At the DFT-r2SCAN level, SrPt5Si2 (Immm, #71) shows a lowest plasmon frequency of 15.65 eV and a width of the photon-energy range with hyperbolic dispersion of 0.00 eV. According to r²SCAN with HSE06 band edges, a native Ba interstitial in BaSiN2 (Cmce, #64) (remark: further charges may be stable) has a (2+/+) charge transition level above the VBM of 2.63 eV, a (2+/+) charge transition level below the CBM of 1.49 eV, a (+/0) charge transition level above the VBM of 3.10 eV and a (+/0) charge transition level below the CBM of 1.02 eV. According to DFT-r2SCAN, BaYSi4N7 (P63mc, #186) has an effective mass of the hole polaron of 4.6 m0. At the r²SCAN+U shifted to the HSE06 gap level, Ac2MgFeO6 (C2/m, #12) shows an α at 589 nm (direct transitions only) of 9.9 per μm. At the r²SCAN+U level, Ce6NbO12 (R-3, #148) shows an E_F-referenced center of mass of the occupied Ce 4f partial DOS of -0.74 eV. At the r²SCAN+SOC level, ScCoNiP2 (I-4m2, #119) shows a local orbital moment on Co for spin quantisation along the c axis of 0.041 μB, a local orbital moment on Ni for spin quantisation along the c axis of 0.017 μB and an orbital magnetic moment of cobalt with spins along the a axis of 0.033 μB. At the r²SCAN+SOC level, FeNiP (I-4m2, #119) shows a local orbital moment on Fe for spin quantisation along the c axis of 0.033 μB and an orbital magnetic moment of iron with spins along the a axis of 0.040 μB. At the r²SCAN+SOC level, Ba2GeP2 (P21/c, #14) (remark: The undoped crystal's own electrons and holes change the coefficient by 10 μV/K or more up to 10¹⁸ per cm³ at 600 K and up to 10¹⁹ at 900 K, and the second set's often at heavier doping and lower temperature too. Those values, of which some even have their sign reversed, hang on the gap, and on giving electrons and holes the same relaxation time. r2SCAN usually makes a gap too narrow. HSE06 gives these bands a gap of 0.94 eV) shows a Seebeck coeff. (intrinsic, 3rd most conductive direction, 300 K) of 674 uV/K.